formula & system & method & remark & enthalpy relative to AbA BcB stacking [meV per unit cell] & vertical separation between the closest atomic planes of neighboring layers [Å] \\
\hline
a parallel bilayer of MoSe2 in AbA AbA stacking & under a vertical pressure of 8 GPa, sites lettered from the bottom, anions in capitals & rev-vdW-DF2 & not checked against measurements; sensitive to the choice of valence shells & 357.45 & 3.239 \\